At the HSE06 level, SrCu2O3 (Pmmn, No. 59) shows a calculated VBM–CBM gap of 0.0 eV.
According to WC, the (11-20) surface of LiBaP (P63/mmc) (11.2 Å film) (remark: doubtful: it includes the strain energy of another functional's geometry) has a γ_surf of 0.8 J/m2.